Simulation summary

Within LAK on r2SCAN geometries, an O atom (bonded to 1 In, 1 Ga and 2 Zn; 2.82 Å from the defect) at an O vacancy holding one H (charge +1; as H on metal; the missing O was bonded to 2 In, 1 Ga and 1 Zn; nearest metals Ga at 1.7 Å, In at 2.4 Å, Zn at 2.6 Å, In at 2.8 Å and Zn at 3.2 Å) in amorphous form of InGaZnO4 (remark: such values missed their lab check; a learned potential made the glass; the sign means little, as η is near 1) is found to have a ¹⁷O QCC (C_Q) of 2.77 MHz.
An O atom (bonded to 3 In and 1 Ga at 1.87 to 2.41 Å) in amorphous In-Ga oxide (In:Ga = 1:1) (defect-free, quenched sample 4) was studied in r2SCAN with semicore states (remark: such values missed their lab check; a learned potential made the glass), where its ¹⁷O QCC (C_Q) equals 3.15 MHz.